We ran r2SCAN on HSE06 geometries on a substitutional Nb impurity at the Ga site (NbGa) in GaP (charge +1, spin 1/2, about D2d symmetry, nucleus: P with 3 Ga at 2.39 to 2.41 Å and 1 Nb at 2.42 Å, 2.42 Å from the atom with the most spin, mean of 4 alike) (remark: the isotropic part lacks core polarization) and found that its isotropic hfcc a(³¹P) is -47.5 MHz and its dipolar ³¹P hyperfine coupling T (A∥ = A_iso + 2T) is -2.28 MHz.